Computed values

| formula | system | theory | remark | thermochemical reaction threshold ΔE(0 K) [eV] |
|---|---|---|---|---|
| gas-phase dissociative ionization e⁻ + RhCp(CO)(thf) → RhCp(thf)⁺ + CO + 2 e⁻ | thf: tetrahydrofuran | r2SCAN-D4//ωB97X-D3(BJ) | not checked against measurements | 7.99 |
| gas-phase dissociative electron attachment e⁻ + Co(CO)2(NO)(PMe3) → Co(CO)(NO)(PMe3)⁻ + CO | - | PBE0-D3(BJ)//ωB97X-D3(BJ) | not checked against measurements | 0.74 |
| gas-phase dissociative ionization e⁻ + CoCp(CO)(NMe3) → CoCp(NMe3)⁺ + CO + 2 e⁻ | - | B2GP-PLYP-D3(BJ)//ωB97X-D3(BJ) | not checked against measurements; a ground state's spin is unsure; spin-contaminated | 6.46 |
| process OsOCl4(g) + e⁻ → OsCl4(g) + O⁺(g) + 2e⁻ | - | CCSD(T)//ωB97X-D3(BJ) | not checked against measurements; some of this molecule's thresholds have a large triples correction; a ground state's spin is unsure | 18.30 |
| the gas-phase dissociative ionization e⁻ + HfMe(NMe2) → HfMe + NMe2⁺ (rearranged) + 2 e⁻ | - | r2SCAN-D4//ωB97X-D3(BJ) | not checked against measurements; the spin-orbit correction may lower a closed shell slightly too much | 9.89 |
| the gas-phase dissociative ionization e⁻ + InMe2(iPr-amd) → InMe2 + iPr-amd⁺ (rearranged) + 2 e⁻ | iPr-amd: N,N'-diisopropylacetamidinato | B2GP-PLYP-D3(BJ)//ωB97X-D3(BJ) | not checked against measurements | 9.31 |
| gas-phase ion-pair formation e⁻ + Si(NMe2)3(OMe) → Si(NMe2)2(OMe)⁻ + NMe2⁺ (rearranged) + e⁻ | - | PBE0-D3(BJ)//ωB97X-D3(BJ) | not checked against measurements | 8.98 |
| gas-phase ion-pair formation e⁻ + CoCp(CO)(NCMe) → CoCp(NCMe)⁻ + CO⁺ + e⁻ | NCMe: acetonitrile | ωB97M-V//ωB97X-D3(BJ) | not checked against measurements; the double hybrid and the other functionals disagree; a ground state's spin is unsure | 14.14 |
| the gas-phase dissociative electron attachment e⁻ + PtMe2(PMe3) → PtMe2⁻ + PMe3 | - | r2SCAN-D4//ωB97X-D3(BJ) | not checked against measurements | 0.95 |
| THF⁺/WOCl4⁻ ion-pair formation from gas-phase WOCl4(thf) by electron impact, e⁻ + WOCl4(thf) → WOCl4⁻ + THF⁺ + e⁻ | thf: tetrahydrofuran | r2SCAN-D4//ωB97X-D3(BJ) | not checked against measurements | 6.39 |
| the gas-phase dissociative electron attachment e⁻ + SnMe3(NMe2) → SnMe3⁻ + NMe2 | - | CCSD(T)//ωB97X-D3(BJ) | not checked against measurements | 1.20 |
| gas-phase dissociative ionization e⁻ + IrCp(vtms)(CO) → Ir(vtms)(CO)⁺ (rearranged) + Cp + 2 e⁻ | vtms: vinyltrimethylsilane | ωB97M-V//ωB97X-D3(BJ) | not checked against measurements | 10.76 |
| electron-impact cracking of WF5(SH) gas to WF5⁺ + SH + 2e⁻ | - | CCSD(T)//ωB97X-D3(BJ) | not checked against measurements; some of this molecule's thresholds have a large triples correction | 11.43 |
| gas-phase dissociative electron attachment e⁻ + Mg(OH)(hfac) → Mg(hfac)⁻ + OH | hfac: hexafluoroacetylacetonato | ωB97M-V//ωB97X-D3(BJ) | not checked against measurements; a ground state's spin is unsure | 3.13 |
| gas-phase dissociative ionization e⁻ + SePhCl → SeCl⁺ + Ph + 2 e⁻ | - | CCSD(T)//ωB97X-D3(BJ) | not checked against measurements | 12.47 |
| gas-phase ion-pair formation e⁻ + Pd(OH)(Me-amd) → Pd(OH)⁻ + Me-amd⁺ (rearranged) + e⁻ | Me-amd: N,N'-dimethylacetamidinato | B2GP-PLYP-D3(BJ)//ωB97X-D3(BJ) | not checked against measurements | 9.57 |
| gas-phase dissociative electron attachment e⁻ + PtCl2(cod) → PtCl(cod)⁻ (rearranged) + Cl | cod: 1,5-cyclooctadiene | r2SCAN-D4//ωB97X-D3(BJ) | not checked against measurements | 2.07 |
| the gas-phase dissociative electron attachment e⁻ + SiH(NiPr2) → Si(NiPr2)⁻ + H | - | CCSD(T)//ωB97X-D3(BJ) | not checked against measurements; a ground state's spin is unsure | 3.09 |
| gas-phase ion-pair formation e⁻ + SiMe3(OAc) → SiMe2(OAc)⁺ + CH3⁻ + e⁻ | - | CCSD(T)//ωB97X-D3(BJ) | not checked against measurements | 9.19 |
| the gas-phase ion-pair formation e⁻ + MgPhCl → MgCl⁻ + Ph⁺ + e⁻ | - | PBE0-D3(BJ)//ωB97X-D3(BJ) | not checked against measurements | 9.65 |
| WCl4 + F⁻ channel of DEA to gaseous WFCl4 | - | CCSD(T)//ωB97X-D3(BJ) | not checked against measurements | 0.95 |
| gas-phase dissociative ionization e⁻ + SiF3(NMe2) → SiF3 + NMe2⁺ (rearranged) + 2 e⁻ | - | r2SCAN-D4//ωB97X-D3(BJ) | not checked against measurements | 10.16 |
| gas-phase dissociative ionization e⁻ + LaCp2H → LaCpH⁺ + Cp + 2 e⁻ | - | ωB97M-V//ωB97X-D3(BJ) | not checked against measurements | 9.35 |
| the gas-phase dissociative electron attachment e⁻ + PMe2(NiPr2) → PMe2 + NiPr2⁻ | - | B2GP-PLYP-D3(BJ)//ωB97X-D3(BJ) | not checked against measurements | 2.15 |
| MoO2Cl2⁻ formation by DEA to MoO2Cl2·THF with loss of THF in the gas phase | thf: tetrahydrofuran | r2SCAN-D4//ωB97X-D3(BJ) | not checked against measurements | -1.88 |
| the gas-phase dissociative ionization e⁻ + CrO2(OiPr)2 → CrO(OiPr)2 + O⁺ + 2 e⁻ | - | ωB97M-V//ωB97X-D3(BJ) | not checked against measurements; the double hybrid and the other functionals disagree | 17.83 |
| gas-phase dissociative electron attachment e⁻ + MnEt(CO)5 → Mn(CO)5⁻ + C2H5 | - | r2SCAN-D4//ωB97X-D3(BJ) | not checked against measurements; the double hybrid and the other functionals disagree | -1.19 |
| gas-phase dissociative electron attachment e⁻ + InBr3(SMe2) → InBr2(SMe2)⁻ + Br | - | CCSD(T)//ωB97X-D3(BJ) | not checked against measurements | 0.49 |
| gas-phase ion-pair formation e⁻ + PtMe3(NH2) → PtMe3⁺ + NH2⁻ + e⁻ | - | B2GP-PLYP-D3(BJ)//ωB97X-D3(BJ) | not checked against measurements | 8.40 |
| the gas-phase dissociative electron attachment e⁻ + Hdmamp → (CH3)2NCHC(CH3)2OH + H⁻ | parent molecule: 1-dimethylamino-2-methyl-2-propanol | CCSD(T)//ωB97X-D3(BJ) | not checked against measurements | 3.22 |
| gas-phase ion-pair formation e⁻ + ScCl3(PMe3) → ScCl2(PMe3)⁺ + Cl⁻ + e⁻ | - | PBE0-D3(BJ)//ωB97X-D3(BJ) | not checked against measurements | 7.57 |
| NCO⁻ formation from Y(NCO)3 by gas-phase DEA with loss of neutral Y(NCO)2 | - | B2GP-PLYP-D3(BJ)//ωB97X-D3(BJ) | not checked against measurements | 1.79 |